Computed values

cubic Laves phase NbBe2 / r2SCAN+rVV10 / density ρ: 5.31 g/cm^3 / E_coh per atom: 5.06 eV per atom / DOS at the Fermi level: 0.467 per eV per atom [measured: density = 5.279 g/cm³ (X-ray density)]
Ho2PdTl2In6 [P4/mmm] / DFT-r2SCAN / density ρ: 9.66 g/cm^3 / energy relative to the most stable decomposition products: 23 meV per atom / DOS at the Fermi level: 0.33 per eV per atom
BeP2 (beryllium diphosphide) [C2/c, #15] / strained cells' stresses (r2SCAN+rVV10) / longitudinal modulus used as AMSET input: 200 GPa
ScTe4 [P4/mcc, #124] / r2SCAN+rVV10 / MFP below which phonons contribute 50% of κ_lat at room temperature (r²SCAN, BTE): 31.7 nm / Γ_4ph/Γ_total of heat-carrying phonons at room temperature (r2SCAN, BTE): 8.9 %